DFT results

The Ga_{Si}-Li_{i} complex in Si (charge 0, atom: Li with 1 Ga at 2.39 Å and 9 Si at 2.48 to 2.79 Å, part of the defect) was studied in r²SCAN ΔSCF (remark: such values missed their lab check, which had only other elements; one k-point can split like atoms by about 0.3 eV), where its Li 1s core-level binding energy shift relative to interstitial Li in charge state +1 equals -0.51 eV, its initial-state Li 1s binding-energy shift with respect to the Li interstitial with charge +1 equals -0.54 eV and its final-state component of the Li 1s CLS (vs. Li_i with q = +1) equals 0.03 eV.
Li on Zn's site next to Sn on In's site in InGaZnO4 (space group P2/m) (Ga and Zn ordered in rows, charge 0, on the In site with 6 O at 2.17 to 2.23 Å, atom: Li with 5 O at 1.96 to 2.42 Å, part of the defect) was studied in r²SCAN ΔSCF (remark: such values missed their lab check, which had only other elements), where its Li 1s binding energy minus that of lithium substituting for zinc in charge state -1 equals 0.34 eV, its initial-state term of ΔEB(Li 1s) (reference: Li on the Zn site, defect charge -1) equals 0.33 eV and its final-state screening term in ΔEB(Li 1s) relative to Li_Zn(q = -1) equals 0.01 eV.
Within HSE06 ΔSCF on r²SCAN geometries, the B_{Si}-Li_{i} complex in alpha-quartz O2Si (space group P3_221) (charge 0, atom: Li with 4 O at 1.87 to 2.05 Å and 1 B at 2.42 Å, part of the defect) (remark: such values missed their lab check, which had only other elements) is found to have a Li 1s core-level binding energy shift relative to interstitial Li in charge state +1 of -1.53 eV.
Ga on Zn's site next to Li on Zn's site in wurtzite ZnO (space group P63mc) (charge 0, atom: Li with 4 O at 1.95 to 2.06 Å, part of the defect) was studied in HSE06 ΔSCF on r²SCAN geometries (remark: such values missed their lab check, which had only other elements), where its Li 1s binding energy minus that of lithium substituting for zinc in charge state -1 equals 0.55 eV.